Simulation summary

AlMe3 adsorbed on α-cristobalite SiO2(101) with 2.4 OSiMe3 and 2.4 OH per nm², coverage 0.61 per nm², intact by HSE06-D3//r2SCAN+rVV10 (remark: not checked against measurements; distant slab atoms move, so it may depend on the cell's size; one of several forms of this termination; counts from the monomer, though the vapour can be largely dimers) => adsorption energy, negative when adsorption is favourable -0.97 eV